First-principles data

compound	case	theory	remark	¹⁷⁷Hf principal hyperfine coupling constant (smallest in magnitude) [MHz]	intermediate-magnitude principal value of the ¹⁷⁷Hf hyperfine tensor [MHz]	¹⁷⁷Hf A-tensor eigenvalue of largest magnitude [MHz]
ferroelectric orthorhombic hafnium(IV) oxide	H_i-Ta_Hf, charge -3, spin 1/2, about C1 symmetry, nucleus: Hf with 7 O at 2.06 to 2.19 Å, 3.48 Å from the atom with the most spin	HSE06	hardly checked against measurements for such a metal; the electron may be partly the host's own; the isotropic part lacks core polarization	13.3	14.2	14.8